Compound & Space group & Method & Remark & Average As-site bond length (4 nearest neighbors) [Å] \\
\hline
AsIn4N3 & Pm, monoclinic & DFT-r2SCAN & - & 2.536 \\
SrMg2As2O8 & R-3 & DFT-r2SCAN & doubtful: two programs disagree under PBEsol & 1.694 \\
AsGaIn3P3 & Cm, monoclinic & DFT-r2SCAN & - & 2.596 \\
Al4AsInSb4 & Cm, monoclinic & DFT-HSE06 & - & 2.519 \\
AsNO & Cc, monoclinic & DFT-r2SCAN & - & 1.751 \\